fluorinated monoclinic HfO2(-111), with 18.3 F per nm², recoil ejection of O from the surface, kick along the outward normal to the O atom, which has 3 O-Hf bonds to the surface and lies 1.84 Å below the highest atom, 1.31 nm² cell at 0 K by r²SCAN molecular dynamics (remark: not checked against measurements) => threshold recoil energy E$_{th}$ 11.1 eV, recoil threshold in units of the frozen-atom removal energy 1.12
S-modified Mo(110) (7.2 S nm⁻² added to the bare surface), recoil ejection of S from the surface, outward normal impulse on the sulfur atom, bound to the surface via 4 molybdenum neighbors and recessed 0.01 Å from the highest atom, 0.84 nm² simulation cell at 0 K by r²SCAN molecular dynamics (remark: this method missed its lab check on differences between elements' cohesive energies) => threshold recoil energy E$_{th}$ 6.18 eV, recoil threshold in units of the frozen-atom removal energy 1.04